First-principles data

| Formula | Case | Theory | Remark | ΔE vs. wurtzite (B4) [meV per formula unit] |
|---|---|---|---|---|
| zinc blende GaN doped with 8.33% Cr on the cation sites | zero pressure, one Ga<sub>44</sub>Cr<sub>4</sub>N<sub>48</sub> SQS | DFT (r2SCAN) | not checked against measurements | 3.1 |
| sphalerite-type AlN with Sr and Ti occupying 4.17% and 4.17% of the cation sublattice, respectively | zero pressure, one Al<sub>44</sub>Sr<sub>2</sub>Ti<sub>2</sub>N<sub>48</sub> SQS | HSE06 on r2SCAN+rVV10 geometries | not checked against measurements | 74.9 |
| Na/Ga co-doped rocksalt ZnO with 4.17% Na and 4.17% Ga on the cation sites | zero pressure, one Zn<sub>44</sub>Na<sub>2</sub>Ga<sub>2</sub>O<sub>48</sub> SQS | DFT (LDA) | the same calculation in r2SCAN+rVV10 missed its lab check | 179.2 |
| zb AlN with 4.17% anion substitution by P | variable-cell relaxation to zero stress, Al<sub>48</sub>P<sub>2</sub>N<sub>46</sub> supercell | HSE06 on r2SCAN+rVV10 geometries | not checked against measurements | 56.9 |
| B/Y co-substituted AlN in the layered hexagonal phase, kept flat, with cation-site fractions of 4.17% and 4.17%, respectively | zero pressure, one Al<sub>44</sub>B<sub>2</sub>Y<sub>2</sub>N<sub>48</sub> SQS | DFT (LDA) | not checked against measurements | 226.1 |
| Mg/Hf co-doped rocksalt AlN with 25% Mg and 25% Hf on the cation sites | zero pressure, one Al<sub>24</sub>Mg<sub>12</sub>Hf<sub>12</sub>N<sub>48</sub> SQS | DFT (r2SCAN) | the same calculation in r2SCAN+rVV10 missed its lab check | 3.2 |
| zinc blende AlN with B on 4.17% of the cation sites and La on 4.17% of the cation sites | stress-free, one quasi-random Al44B2La2N48 cell | DFT-PBEsol | not checked against measurements | 48.7 |
| rs-AlN with 16.7 cation% Y | zero pressure, one Al<sub>40</sub>Y<sub>8</sub>N<sub>48</sub> SQS | DFT (LDA) | the same calculation in r2SCAN+rVV10 missed its lab check | 223.8 |
| rs-ZnO with 16.7 cation% Ca | zero pressure, one Zn<sub>40</sub>Ca<sub>8</sub>O<sub>48</sub> SQS | r2SCAN+rVV10 | this method missed its lab check | 79.8 |
| Mg/Sn co-doped rocksalt GaN with 16.7% Mg and 16.7% Sn on the cation sites | zero pressure, one Ga<sub>32</sub>Mg<sub>8</sub>Sn<sub>8</sub>N<sub>48</sub> SQS | DFT (r2SCAN) | the same calculation in r2SCAN+rVV10 missed its lab check | 606.4 |
| Ca-doped AlN in the planar-constrained layered hexagonal phase (12.5% cation substitution, compensating vacancies at 4.17% of N sites) | zero pressure, one Al<sub>42</sub>Ca<sub>6</sub>N<sub>46</sub> SQS | DFT (LDA) | not checked against measurements | 143.5 |
| zinc blende Al0.67Sc0.33N with P on 4.17% of the anion sites | stress-free, one quasi-random Al32Sc16P2N46 cell | r2SCAN+rVV10 | not checked against measurements | 103.2 |
| rock salt AlN with C on 4.17% of the anion sites and O on 4.17% of the anion sites | variable-cell relaxation to zero stress, Al<sub>48</sub>C<sub>2</sub>N<sub>44</sub>O<sub>2</sub> supercell | DFT (r2SCAN) | the same calculation in r2SCAN+rVV10 missed its lab check | 333.2 |
| titanium-doped rocksalt ZnO, dopant site fraction 4.17%, compensating cation-vacancy site fraction 4.17% | zero pressure, one Zn<sub>44</sub>Ti<sub>2</sub>O<sub>48</sub> SQS | DFT-PBEsol | the same calculation in r2SCAN+rVV10 missed its lab check | 162.5 |
| B/Lu co-substituted AlN in the layered hexagonal phase, kept flat, with cation-site fractions of 16.7% and 16.7%, respectively | zero pressure, one Al<sub>32</sub>B<sub>8</sub>Lu<sub>8</sub>N<sub>48</sub> SQS | DFT (r2SCAN) | not checked against measurements | 221.0 |
| Ca/Sn co-substituted AlN in the layered hexagonal phase, kept flat, with cation-site fractions of 12.5% and 12.5%, respectively | zero pressure, one Al<sub>36</sub>Ca<sub>6</sub>Sn<sub>6</sub>N<sub>48</sub> SQS | DFT-PBEsol | not checked against measurements | 202.7 |